DFT results

compound  symmetry  theory  calculated band-gap energy [eV]
KNa2NbBr8  P-1  HSE06 hybrid DFT  1.60
C16H15N3O2S  P-1  r²SCAN+rVV10  2.20
Zr6RhGa  R-3  r2SCAN meta-GGA  0.00
Sr2YCu2GaO7  Ima2  HSE06 hybrid DFT  2.78